Simulation summary

## hydroxylated α-Al$_{2}$O$_{3}$(0001) surface with 15.3 bridging OH groups per nm², Al atom (in AlHO; bonded to O, and to 3 O of the surface) of the adsorbed product of the step (O)2AlMe* + H2O → (O)2Al(OH)* + CH4 (earlier: AlMe3 monomer binds at O-H and loses Me as CH4, then the grafted group loses Me as CH4 to another O-H), 0.73 nm⁻² coverage
r2SCAN ΔSCF on r2SCAN+rVV10 geometries results
remark: its lab check passed, but had no case like this; its calibration, in a metal, may not carry over; the product may have lower forms
aluminum 2p3/2 ionisation energy referred to the adsorbate-free surface's vacuum level after calibration against a single measured line: 77.79 eV